Simulation summary

monoclinic zirconia, Hᵢ-Y_{Zr} complex, charge -1, spin 1/2, about C1 symmetry, nucleus: O with 4 Zr at 2.15 to 2.26 Å, 3.87 Å from the atom with the most spin by r2SCAN on HSE06 geometries (remark: this charge is never the stable one) => CQ(¹⁷O) -0.54 MHz, net spin within the atom's Voronoi cell 0.029 electrons
SiCl₄* → SiCl₃* + Cl* elementary reaction on Si-terminated IrSi ((011) facet, axes b < a < c) with an P precoverage of 10.2 per nm², 1.57 nm² cell by RPBE//rev-vdW-DF2 (remark: DFT didn't follow the whole path; it binds differently on the clean surface) => ΔΔE_TS (covered − clean, each vs. gas phase) -0.01 eV
a-InZnO (In:Zn = 5:1), O atom (neighbours In at 2.08 Å (which has 4 O), In at 2.20 Å (5 O), In at 2.23 Å (5 O), In at 2.23 Å (6 O); 2.69 Å from the defect) at an O vacancy holding one H (charge +1; as H on metal; the missing O was bonded to 2 In and 2 Zn; nearest metals Zn at 1.9 Å, In at 2.2 Å, In at 2.3 Å, Zn at 2.7 Å and In at 3.8 Å) by HSE06 on r2SCAN geometries (remark: such values missed their lab check; a learned potential made the glass) => ¹⁷O quadrupolar coupling constant C_Q 1.80 MHz, electric field gradient asymmetry parameter 0.74
amorphous In-Ga-Zn-O (In:Ga:Zn = 1:1:2), O atom (bonded to 2 In, 1 Ga and 1 Zn; 2.94 Å from the defect) at an O vacancy holding two H (charge 0; as two H on metals; the missing O was bonded to 1 In, 1 Ga and 2 Zn; nearest metals In at 2.1 Å, Zn at 2.1 Å, Zn at 2.1 Å, Ga at 2.5 Å and Zn at 3.4 Å) by HSE06 on r2SCAN geometries (remark: such values missed their lab check; a learned potential made the glass) => ¹⁷O quadrupolar coupling constant C_Q 3.81 MHz
gaseous MoCl2(CO)3, name: tricarbonyldichloromolybdenum by binary-encounter-Bethe (BEB) theory on G0W0 levels//ωB97X-D3(BJ) (remark: not checked against measurements; a ground state's spin is unsure) => 70 eV total electron ionisation (EI) cross-section 20.7 Å², 100 eV total electron ionisation (EI) cross-section 20.4 Å², 200 eV total electron ionisation (EI) cross-section 16.6 Å², 500 eV total electron ionisation (EI) cross-section 9.97 Å², 1000 eV total electron ionisation (EI) cross-section 6.10 Å²
cubic magnesium oxide (MgO) (space group Fm-3m, No. 225), Mg-site vanadium, charge +1, 2 unpaired electrons, no free-carrier scattering, 1e20 defects/cm³, 300 K, relaxation-time approximation by PBEsol (partly with r2SCAN force constants) + T-matrix and Boltzmann transport (remark: the same calculation in r2SCAN missed its lab check on dopants that give free carriers; the defect's scattering is probably a little low; leaves out scattering by the defect's spin or reorientation; sensitive to a small gap between the defect's levels) => frequency below which phonons carry 50% of the heat 6.1 THz, mean free path below which phonons carry 50% of the heat 33 nm
surface step AlH(CH₃)₂(ads) → AlH(CH₃)(ads) + CH₃(ads) on Al/Sc-terminated Al₃Sc(111) with a preadsorbed Br coverage of 8.6 nm⁻², 1.16 nm² cell by RPBE//rev-vdW-DF2 (remark: no saddle, and the path may rise further; the reactant is unbound in this method, so this means little) => forward barrier on the proposed reaction coordinate, measured from the adsorbed reactant 1.51 eV
monoclinic HfO2 (space group P21/c), C on O's site next to Sn on Hf's site, in its lowest form at each charge by HSE06 (remark: not checked against measurements) => ΔE^f (q = +2, EF = Ev, hydrostatic, ΔV/V0 = -1.5%) 126 meV, ΔE^f (q = +2, EF = Ev, hydrostatic, ΔV/V0 = +1.5%) -163 meV, change in defect formation energy at -2% biaxial strain in the (001) plane for charge state +2, with the Fermi level at the VBM -27 meV, change in defect formation energy at +2% biaxial strain in the (001) plane for charge state +2, with the Fermi level at the VBM -254 meV, formation energy relative to the unstrained crystal at -1% strain under [100] uniaxial stress, charge +2, Fermi energy at the valence band edge -113 meV, formation energy relative to the unstrained crystal at +1% strain under [100] uniaxial stress, charge +2, Fermi energy at the valence band edge 100 meV
SiGe:Be (F-43m, N_Be = 7.3×10²⁰ cm⁻³, 3.12% of Ge sites), ordered alloy, periodic array of neutral dopants, at the undoped r2SCAN lattice, no spin-orbit coupling by LAK on r2SCAN geometries (remark: not checked against measurements) => Ω_cell × rms hole–dopant matrix element Mkk′ for k and k′ 0.57 Å⁻¹ apart at 0.34 eV from the band edge 87 eV Å³
Os2Al3 (space group I4/mmm), free-standing 1.1 nm thick (110) film, 5 atomic layers by r2SCAN (remark: this method missed its lab check on elements' work functions) => work function 4.84 eV
gaseous Zr(MeCp)2, name: bis(methylcyclopentadienyl)zirconium by binary-encounter-Bethe (BEB) theory on G0W0 levels//ωB97X-D3(BJ) (remark: not checked against measurements) => total electron ionization (EI) cross-section maximum 38.2 Å², electron energy at the ionization cross section maximum 66 eV
amorphous Ga2O3, defect-free, quenched sample 6 by LAK ΔSCF on r2SCAN geometries (remark: such values missed their lab check; a learned potential made the glass) => shift of the average ΔBE (O 1s − Ga 2p) from its value in crystalline β-Ga₂O₃ -0.04 eV
freestanding ZrO₂ membrane with (001) faces and 6 cation layers, derived from the monoclinic P21/c polymorph, 2×1 cell, bare, doped with 1 Sn for Zr per 54 Å² cell, dopants in the middle layers by one-shot HSE06 on r2SCAN+rVV10 orbitals and geometries (remark: not checked against measurements) => solution energy (taking up rutile SnO2 and giving off monoclinic ZrO2) 0.399 eV per Sn
Al(C₂H₅)₃ adsorbed on Al-terminated RuAl(100) precovered with 3.1 (Cp) per nm², 1.61 nm² cell by optB88-vdW//rev-vdW-DF2 (remark: the same calculation in rev-vdW-DF2 missed its lab check on clean surfaces) => Ead (negative = bound) -1.09 eV
amorphous In-Ga oxide (In:Ga = 1:2), O atom (neighbours Ga at 1.86 Å (which has 4 O), Ga at 1.87 Å (3 O), In at 2.27 Å (6 O); 2.2 Å from the defect) at an O vacancy (charge 0; the missing O was bonded to 1 In and 2 Ga; nearest metals Ga at 1.2 Å, In at 2.2 Å, Ga at 2.6 Å, Ga at 2.8 Å and Ga at 3.5 Å) by r2SCAN with a full core hole (remark: such values missed their lab check; a learned potential made the glass) => O K-edge NEXAFS onset shift referenced to the same atom without the defect -0.14 eV, O K-edge absorption centroid shift relative to the same atom without the defect -0.50 eV
RhCl3 adsorbed on Rh(111) precovered with 7.0 CH3 per nm², 1.01 nm² cell by RPBE//rev-vdW-DF2 (remark: the same calculation in rev-vdW-DF2 missed its lab check on clean surfaces; an adsorbed state may be short-lived; it may split as it lands) => adsorption energy difference from the bare surface (positive if weaker) 1.76 eV